Computed values

[rev-vdW-DF2//r2SCAN+rVV10] amorphous HfO2 with 6.7 F/nm², ligand transfer F* + Al(C2H5)3 → C2H5* + AlF(C2H5)2, which hands C2H5 to a top Hf atom (originally bonded to 5 F and 1 O), 1.19 nm² slab cell (remark: not checked against measurements; one patch of a glass that a learned potential made; the surface is metastable, as it has a lower form): energy of the most strongly bound state found (relative to the separated reactants) = -1.64 eV, reaction energy (from the most strongly bound state found to the separated products) = 1.78 eV
[ωB97M-V//r2SCAN+rVV10] HfF4(100), ligand transfer F* + BCl3 → Cl* + BFCl2, which hands Cl to a top Hf atom (originally bonded to 6 F), 1.52 nm² cell (remark: not checked against measurements): energy of the most strongly bound state found (relative to the separated reactants) = -1.11 eV, reaction energy (from the most strongly bound state found to the separated products) = 0.72 eV